Computed values

Compound & System & Functional & Remark & Transition level below conduction band (+1/-1) [eV] \\
\hline
N_O in a-InGaZnO$_4$ (cooling rate 3 K/ps) & O site with Ga–O = 1.85 Å and Zn–O = 2.03, 2.07, 2.09 Å before defect formation & HSE06 & a learned potential made the glass; not checked against measurements, and a related check on crystals missed; the RPA puts such levels lower in energy; one site in one model & 0.86 \\